DFT results

| crystal | symmetry | system | observed | functional | result |
|---|---|---|---|---|---|
| Nb$_{2}$NiP | P2$_{1}$/m, no. 11 | - | - | r2SCAN | density 7.91 g/cm³; energy above competing phases -4 meV/atom; cohesive energy 6.02 eV/atom; states at Fermi level 0.53 per eV per atom |
| Bi$_{2}$GeSe$_{4}$ | R$\bar{3}$m, no. 166 | - | - | r2SCAN+rVV10 | density 7.08 g/cm³; cohesive energy 3.21 eV/atom |
| YSc15In16S48 | P1 | - | - | HSE06+D3 | density 3.82 g/cm³; energy above competing phases 54 meV/atom |
| Zn2SeS | P3m1 | - | - | r2SCAN+rVV10 | density 4.81 g/cm³; energy above competing phases 16 meV/atom; cohesive energy 3.17 eV/atom |
| W$_{3}$Si$_{4}$ | I4mm, no. 107 | - | - | r2SCAN | density 11.21 g/cm³; cohesive energy 5.94 eV/atom; states at Fermi level 0.487 per eV per atom |
| Sc$_{3}$AsTe$_{2}$ | C2/m, no. 12 | - | - | r2SCAN+rVV10 | density 5.46 g/cm³; energy above competing phases 41 meV/atom; cohesive energy 4.91 eV/atom; states at Fermi level 0.56 per eV per atom |
| Ca3Mg7Pd4 | C2/m | - | - | r2SCAN+rVV10 | density 3.92 g/cm³; energy above competing phases 28 meV/atom; cohesive energy 3.11 eV/atom; states at Fermi level 0.43 per eV per atom |
| Zr$_{2}$FeGa$_{8}$ | P4/mmm, no. 123 | - | - | r2SCAN | density 7.30 g/cm³; energy above competing phases 19 meV/atom; cohesive energy 3.91 eV/atom; states at Fermi level 0.46 per eV per atom |
| Th6Mn23-type Lu6Fe23 | Fm-3m | - | - | r2SCAN+rVV10 | density 9.24 g/cm³; energy above competing phases -34 meV/atom; cohesive energy 4.93 eV/atom; states at Fermi level 0.33 per eV per atom |
| ordered Sc$_{0.125}$Al$_{0.875}$N | Cm, no. 8 | - | - | r2SCAN+rVV10 | density 3.32 g/cm³; energy above competing phases 88 meV/atom; cohesive energy 5.96 eV/atom |
| Zr$_{2}$NbC$_{2}$ | C2/m, no. 12 | - | - | r2SCAN | density 6.69 g/cm³; energy above competing phases 80 meV/atom; cohesive energy 7.35 eV/atom; states at Fermi level 0.47 per eV per atom |
| Ba$_{2}$BiInSe$_{5}$ | Cmc2$_{1}$, no. 36 | - | density = 6.049 g/cm³ (single crystal, 293 K, X-ray density, single-crystal X-ray diffraction) | r2SCAN+rVV10 | density 6.02 g/cm³; energy above competing phases -24 meV/atom; cohesive energy 4.01 eV/atom |
| Gd7ScV8F48 | Fm-3m | - | - | r2SCAN+U | density 3.62 g/cm³; energy above competing phases 67 meV/atom |
| YAsTe | Pnma | - | - | r2SCAN | density 6.33 g/cm³; energy above competing phases -13 meV/atom; cohesive energy 4.45 eV/atom |
| Ru5Rh3 | Pmm2 | - | - | r2SCAN | density 12.45 g/cm³; energy above competing phases 11 meV/atom; cohesive energy 5.97 eV/atom; states at Fermi level 0.93 per eV per atom |
| LaAuZnAs$_{2}$ | Cm, no. 8 | - | - | r2SCAN+rVV10 | density 8.23 g/cm³; energy above competing phases 42 meV/atom; cohesive energy 3.98 eV/atom |
| Ca$_{2}$NiPtP$_{2}$ | Pmc2$_{1}$, no. 26 | - | - | r2SCAN | density 5.87 g/cm³; energy above competing phases 7 meV/atom; cohesive energy 4.70 eV/atom |
| Cu$_{72}$AgSi$_{23}$ | P$\bar{6}$m2, no. 187 | - | - | r2SCAN | density 7.88 g/cm³; energy above competing phases 29 meV/atom; cohesive energy 4.12 eV/atom; states at Fermi level 0.27 per eV per atom |
| cubic CaZrO$_{3}$ | Pm$\bar{3}$m, no. 221 | - | CaZrO3 (perovskite type, Pnma): density = 4.621 g/cm³ (X-ray cell volume) | r2SCAN | density 4.28 g/cm³; cohesive energy 6.66 eV/atom |
| CuC$_{3}$H$_{2}$O$_{4}$·H$_{2}$O | Pmn2$_{1}$, no. 31 | - | - | r2SCAN+U+rVV10 | density 2.28 g/cm³; energy above competing phases 105 meV/atom |
| Na$_{2}$GaBO$_{4}$ | I$\bar{4}$, no. 82 | no spin | - | r2SCAN | density 3.74 g/cm³; cohesive energy 5.02 eV/atom |
| ZrPd$_{2}$Cu | I4/mmm, no. 139 | - | - | r2SCAN | density 9.84 g/cm³; energy above competing phases 23 meV/atom; cohesive energy 5.06 eV/atom; states at Fermi level 0.39 per eV per atom |
| Mg$_{2}$HgZn$_{2}$Se$_{5}$ | C2, no. 5 | - | - | r2SCAN+rVV10 | density 5.14 g/cm³; energy above competing phases 26 meV/atom; cohesive energy 3.07 eV/atom |
| MgIn$_{2}$Te$_{4}$ | R$\bar{3}$m, no. 166 | - | MgIn2Te4 (β-Cu2HgI4 type, I-42m): density = 5.39 g/cm³ | r2SCAN+rVV10 | density 5.34 g/cm³; cohesive energy 3.04 eV/atom |